{"formula": "monoclinic O2Zr", "sg": "P21/c", "case": "Si–Ta defect pair (Si_Zr–Ta_Zr), charge 0, spin 1/2, about C1 symmetry, nucleus: Zr with 7 O at 2.04 to 2.28 Å, 3.47 Å from the atom with the most spin", "xc": "PBEsol on HSE06 geometries", "remark": "not checked against measurements; this charge is never the stable one", "C_Q(⁹¹Zr) [MHz]": -17.9}
{"formula": "ordered Hf0.5Zr0.5O2", "sg": "Pc", "case": "Y–vacancy defect pair (Y_Hf–V_O), polar orthorhombic phase, Hf and Zr in alternate (001) planes, charge 0, spin 1/2, on the O site with 2 Hf and 1 Zr at a mean 2.11 Å, about C1 symmetry, nucleus: Zr with 7 O at 2.04 to 2.28 Å, 3.54 Å from the atom with the most spin", "xc": "PBEsol on HSE06 geometries", "C_Q(⁹¹Zr) [MHz]": 22.3, "site spin magnetisation (Voronoi-cell integration) [electrons]": 0.008}